Within GGA-PBEsol, Hf4CN (#65) is found to have a B0 of 201 GPa. TaMo2(110) (#69) (5.3-Å-thick slab) was studied in AM05 (remark: doubtful: it includes the strain energy of another functional's geometry), where its γ_surf equals 3.42 J/m². Within GGA-PBE, the (100) surface of orthorhombic MgSiN2 (Pna21) (5.3 Å film) is found to have an electron affinity (EA) of 2.56 eV. Within GGA-PBEsol, VHf2NbO8 (#82) is found to have a V/N of 10.6 Å3/atom.